Computed values

harmonic transition-state theory on optB88-vdW//rev-vdW-DF2 predicts that the reaction MoH2Cp2* → MoHCp2* + H* on Si-terminated tetragonal MoSi2(112) precovered with 4.8 I per nm² (in-plane cell area 1.65 nm²) (remark: the same calculation in rev-vdW-DF2 missed its lab check on clean surfaces' barriers; the surface itself rearranges; the layer rearranges into a higher form than its reference, and a lower one may exist; may be too fast, as any rise to the separated fragments isn't counted) has a log10(k_1/s⁻¹), forward step, T = 200 °C of 7.2, a log10(k_1/s⁻¹), forward step, T = 300 °C of 8.1 and a log10(k_1/s⁻¹), forward step, T = 400 °C of 8.8.
HSE06-D3(BJ)//r²SCAN+rVV10 gives the etch step (*Si)SiI3 + I2(g) → *SiI + SiI4(g) (I2 breaking the last Si-Si back bond; once the site has reacted with 2 HI) on H/Si(100)-(2×1) with H-Si-Si-H dimers (simulation cell of 1.18 nm²) (remark: its k-points omit Γ, so the gap may be too wide; may include the relief of strain in an etched pit) a computed thin-slab band gap including surface states after the reaction step and removal of any gaseous product of 2.28 eV, a highest occupied orbital energy ε_HOMO of the slab relative to E_vac (post-step, any volatile product removed) of -5.65 eV and an E_LUMO of the reacted slab (E_vac = 0, any gas product removed) of -3.37 eV.
rev-vdW-DF2 gives subsurface interstitial F under the Si-terminated IrSi(011) surface (axes b < a < c, the most weakly bound atom of an adsorbed layer of 5.1 F atoms/nm² (4 per cell), with the others left on the surface, most stable site up to 2.15 Å deep) (remark: a host atom moved far off its site) a magnitude of the largest host-atom displacement from all F in the simulation cell of 1.40 Å and a F-induced host strain energy (supercell total for all F atoms) of 2.06 eV.
r²SCAN+rVV10 predicts that a Si atom (bonded to 4 F, and to O of the surface) of intact adsorbed SiF4 on amorphous HfO2 with 6.7 F per nm² (coverage 0.84 per nm²) (remark: one small patch, and a learned potential made the glass; the surface is metastable, as it has a lower form; a bond of the surface opens) has a d_min(Si–F) of 1.58 Å, a longest Si-F bond distance of 1.76 Å, a bond length between adsorbate Si and surface O of 1.64 Å and a Δz above the uppermost heavy atom of the adsorbate-free surface of -1.3 Å.
HSE06 on r²SCAN geometries predicts that a Zn atom (bonded to 4 O; 2.37 Å from the defect) at interstitial H (charge +1; as a hydroxyl; nearest metals Zn at 2.3 Å, Zn at 2.4 Å, Zn at 2.5 Å, In at 2.6 Å and Zn at 2.7 Å) in non-crystalline In-Zn oxide of metal composition In:Zn = 1:2 (remark: such values missed their lab check; a learned potential made the glass; includes a lasting rearrangement of the glass) has a ⁶⁷Zn quadrupole coupling constant (C_Q) of -16.3 MHz.
RPBE//r²SCAN+rVV10 gives the reaction N-GaEt2* + NH3 → N-GaEt(NH2)* + C2H6 (co-reactant's ligand exchange; following N-H* + GaEt3 → N-GaEt2* + C2H6; the grafted Ga is bonded to one N and one NH2 of the surface) on β-Si3N4(0001) with 6.0 NH2 and 6.0 NH per nm² (1.50 nm² cell) (remark: r2SCAN+rVV10 missed its lab check on barriers) a back-reaction barrier (largest minimum-to-saddle climb) of 2.57 eV.
PBE0-D3(BJ)/SMD//B3LYP-D4 predicts that the Sn–N bond-breaking step in wet etching of surface-oxidized tin nitride by aqueous H2O2 (SnF3-NHSn(OH)3 cluster, no O–O scission) (extra explicit waters: 3, etchant: 1 M, path: new group binds to the metal first) (remark: this method missed its lab check; the metal has fewer neighbors than in many solids, so may react far more easily than its film; the metal may hold too few waters; ωB97M-V's barriers on metals are below measured ones; forms with a further bridge, which can be much lower, were left out) has a ΔG‡ at 25 °C (maximum rise in G from the reactants or any prior minimum) of 85.0 kJ/mol and a log10 of the reaction rate per bond in 1/s from the Eyring equation at 25 °C with 1 M etchant of -2.1.
ωB97M-V/SMD//B3LYP-D4 gives the aqueous cleavage of the Si-O bond of Si(OSiH3)(OH)2-OH (a cluster model of SiO2) by two HF (3 further explicit waters, etchant at 1 mol/L, its parts already together, associative path) (remark: this method missed its lab check) a ΔG(TS3, Si–O cleavage + H transfer) vs. separated reactants at 25 °C of 29.8 kJ/mol and a ΔG of the product complex vs. separated reactants (25 °C) of -2.0 kJ/mol.
RPBE//rev-vdW-DF2 predicts that CO adsorbed on Ni-terminated δ-Ni2Si(100) (axes b < a < c) precovered with 5.7 CO per nm² (in-plane cell area 1.05 nm²) (remark: the same calculation in rev-vdW-DF2 missed its lab check on clean surfaces) has a chemisorption or physisorption energy (negative if bound) of -1.06 eV and an adsorption energy difference from the bare surface (positive if weaker) of 0.45 eV.
r²SCAN on HSE06 geometries predicts that Ti on Mg's site next to a vacancy of O in MgO [Fm-3m] (charge -1, spin 3/2, about C4v symmetry, nucleus: O with 5 Mg at 2.07 to 2.09 Å and 1 Ti at 2.36 Å, 2.36 Å from the atom with the most spin) (remark: in a test radical the isotropic part was over 25% off the all-electron value) has a ¹⁷O A_iso of -0.63 MHz and an anisotropic part b of the ¹⁷O hyperfine interaction (A∥ = a_iso + 2b) of 0.07 MHz.
r²SCAN predicts that an O atom (bonded to 4 In at 2.09 to 2.32 Å) in amorphous In2O3 (defect-free, quenched sample 6) (remark: such values missed their lab check; a learned potential made the glass) has a ¹⁷O C_Q of 5.08 MHz and an asymmetry parameter η of the electric field gradient tensor of 0.66.
r²SCAN+rVV10 predicts that an unsupported (001) nanosheet comprising 6 cationic layers of m-Hf0.5Zr0.5O2 (P21/c) (Hf and Zr in alternate planes, 2×1 cell, bare, doped with 1 La for Hf and 1 interstitial H per 53 Å² cell, dopants in the outermost cation layer at the face with the lower vacuum level before doping) (remark: this method missed its lab check) has a segregation energy E_seg relative to the centre of the film (negative if favourable) of -2.700 eV per La.
ωB97X-D3(BJ) predicts that gaseous Te(tBu)Cl (name: (tert-butyl)chlorotellurium) has a Hirshfeld charge on Te of 0.15 e, a sum of Hirshfeld atomic charges over the CMe₃ group of 0.02 e and a Hirshfeld charge on Cl of -0.16 e.
HSE06 on r²SCAN geometries gives an In atom (bonded to 6 O at 2.08 to 2.40 Å) in a-InGaZnO (In:Ga:Zn = 2:3:1) (non-defective cell, melt-quench realization 7) (remark: such values missed their lab check, which had only other elements; a learned potential made the glass) a ¹¹⁵In quadrupole coupling C_Q (eQV_zz/h) of 197 MHz.
r²SCAN+rVV10//rev-vdW-DF2 gives AlF3 adsorbed on the Al-terminated Ni2Al3(10-11) surface (remark: the same calculation in rev-vdW-DF2 missed its lab check) a chemisorption or physisorption energy (negative if bound) of -2.83 eV and a formation energy relative to Al(s), HF(g) and H2(g) of -6.62 eV.
transition-state theory with Eckart tunneling on r²SCAN-D4//ωB97X-D3(BJ) gives the oxidative addition Mo(CH2CHCHCH2)2(g) + Si2H6(g) → Mo(CH2CHCHCH2)2(SiH3)2(g) (remark: the same calculation in ωB97M-V missed its lab check on rates; needs a change of spin, so may be far slower; may be far slower at low pressure; a path in another spin may be far faster) a log10(k_∞/cm³ molecule⁻¹ s⁻¹) at 100 °C on the triplet surface of -18.3, a log10(k_∞/cm³ molecule⁻¹ s⁻¹) at 200 °C on the triplet surface of -17.7, a log10(k_∞/cm³ molecule⁻¹ s⁻¹) at 300 °C on the triplet surface of -17.2 and a log10(k_∞/cm³ molecule⁻¹ s⁻¹) at 400 °C on the triplet surface of -16.8.
r²SCAN with half a core hole predicts that an O atom (neighbours Ga at 1.86 Å (which has 4 O), Ga at 1.93 Å (4 O), Ga at 1.94 Å (4 O); 2.1 Å from the defect) at an O vacancy (charge +2; the missing O was bonded to 3 Ga; nearest metals Ga at 2.0 Å, Ga at 2.2 Å, Ga at 2.3 Å, Ga at 3.2 Å and Ga at 3.9 Å) in non-crystalline In-Ga oxide of metal composition In:Ga = 1:5 (spectrum broadened by 1 eV, photon energies calibrated using the experimental ZnO peak) (remark: such values missed their lab check; a learned potential made the glass) has a leading-edge position of the O K-edge XAS at σ_abs = 0.25 Mb of 532.66 eV, an O K-edge XAS intensity-weighted average energy (IWAE, 528–548 eV) of 539.11 eV, an energy of the 1st of 2 peaks in the oxygen K-edge X-ray absorption spectrum of 535.5 eV and an O K-edge XAS peak position (peak 2 of 2) of 545.7 eV.
RPBE on r²SCAN geometries predicts that Mg substituted at the Ru position in non-crystalline Ru72B28 (averaged over sites) (remark: not checked against measurements; a learned potential made the glass; some hops differ from the host atom's; only 1 site gave a value; sites were chosen for an easy hop of the host's atom) has a dopant–vacancy pair binding energy, adjacent Ru vacancy, positive if attractive of 0.22 eV.
r²SCAN predicts that a Zn atom (bonded to 4 O; 3.06 Å from the defect) at interstitial H (charge -1; as a hydroxyl; nearest metals Zn at 2.5 Å, Ga at 2.5 Å, Zn at 2.5 Å, Ga at 2.6 Å and Ga at 3.0 Å) in non-crystalline Ga-Zn oxide of metal composition Ga:Zn = 1:1 (remark: not checked against measurements; a learned potential made the glass; metals trap two of the electrons; includes a lasting rearrangement of the glass; without the cell's charged background, about 0.2 eV higher per unit of positive charge; with the core hole its sign may differ) has a Zn 1s binding energy shift in the initial-state approximation, relative to the Zn mean in the pristine film of -0.10 eV and a Zn 1s binding energy shift in the initial-state approximation, relative to the same atom without the defect of 0.13 eV.
HSE06 ΔSCF on r²SCAN geometries predicts that a Ga atom (neighbours O at 1.83, 1.83 and 1.86 Å; H at 1.63 Å; nearest metal Zn at 3.07 Å; 1.63 Å from the defect) at interstitial H (charge -1; as H on metal; nearest metals Ga at 1.6 Å, Zn at 1.8 Å, Ga at 3.0 Å, Ga at 3.1 Å and Ga at 3.2 Å) in non-crystalline Ga-Zn oxide of metal composition Ga:Zn = 2:1 (remark: not checked against measurements; a learned potential made the glass; usually not the lowest form at this charge; includes a lasting rearrangement of the glass; without the cell's charged background, about 0.2 eV higher per unit of positive charge) has a Ga 2p XPS binding energy shift vs. the mean over Ga atoms in the defect-free film of 0.05 eV.
rev-vdW-DF2 predicts that the reaction NbBr5* + H* → NbBr4* + HBr* on Si-terminated NbSi2(10-12) precovered with 9.8 H per nm² (1.53 nm² cell) (remark: this method missed its lab check on clean surfaces' barriers; the barrier may be too high, as the path starts above the reactants' lowest state; the saddle has no imaginary mode on a rigid slab; the layer rearranges into a higher form than its reference, and a lower one may exist; the clean surface's value is doubtful) has an E_TS(covered) − E_TS(clean), both relative to the gas phase of 1.85 eV.
PBEsol ΔSCF on r²SCAN+rVV10 geometries predicts that a surface Cl atom (bonded to Si, and to Al of the adsorbate; level with the adsorbate-free surface's top heavy atom) beside reacted AlMe2Cl (split into CH3AlCl2 (with Cl from the slab, on Cl) and CH3 (on Si)) on α-cristobalite SiO2(101) with 4.9 Cl per nm² (coverage 0.61 per nm²) (remark: its lab check passed, but had no case like this; other products may be lower) has a binding energy E_b of the chlorine 2p3/2 level with respect to the vacuum level of the surface without adsorbates (calibrated to one measured line) of 206.45 eV.
r²SCAN+rVV10 gives an In atom (in C2H6In; bonded to 2 C, and to Ge of the surface) of the adsorbed product of the step Ge-H* + InMe3 → Ge-InMe2* + CH4 on Ge(100)-(2×1), with one H on each dimer atom (coverage 0.78 per nm²) (remark: the product may have lower forms) an In-C bond distance of 2.16 Å, a bond length between adsorbate In and surface Ge of 2.64 Å and a Δz above the uppermost heavy atom of the adsorbate-free surface of 2.1 Å.
RPBE on r²SCAN geometries predicts that K migration by the vacancy mechanism in TiSi2 [Cmcm] (on Si's site, paired with a vacancy of Si, axes a < c < b, rich limits set by the pure elements or spontaneous vacancies, ignoring other compounds) (remark: the same calculation in r2SCAN missed its lab check; diffusion in real samples may be far faster) has an E_a for diffusion, equilibrium c_v, Ti-rich of 0.34 eV and an E_a for diffusion, equilibrium c_v, Si-rich of 1.03 eV.